First-principles data

When N on O's site with added H near the interface of amorphous Al2O3 on amorphous InGaZnO4 (2.5 Å into the amorphous InGaZnO4 from interface 1) is calculated with HSE06 (remark: one site in one model; a metastable level; the glass itself may hold the carrier; the passivant doesn't stay bonded at the defect; its depth differs with its charge; this method missed its lab check), the (+2/+1) charge transition level above the VBM of amorphous InGaZnO4 is 1.95 eV. When an O vacancy with added NH near the interface of amorphous SiO2 on amorphous InGaZnO4 (at a depth of 3.3 Å in amorphous InGaZnO4 from interface 1) is calculated with HSE06 (remark: one site in one model; a metastable level; the passivant doesn't stay bonded at the defect; includes a wider rearrangement of the stack; an unsure charge correction; this method missed its lab check), the (+4/+3) charge transition level above the VBM of amorphous InGaZnO4 is 1.53 eV and the (+3/+2) charge transition level above the VBM of amorphous InGaZnO4 is 1.35 eV. When interstitial H near the interface of amorphous HfO2 on amorphous InGaZnO4 (5.4 Å into the amorphous InGaZnO4 from interface 2, bonded to 1 O at charge +1, bonded to 1 O at charge -1) is calculated with HISS (remark: one site in one model; one charge is only metastable; the glass itself may hold the carrier; the H stays a proton, with its electrons on the stack's own atoms; its depth differs with its charge; the same calculation in HSE06 missed its lab check), the (+1/-1) charge transition level above the VBM of amorphous InGaZnO4 is 3.89 eV.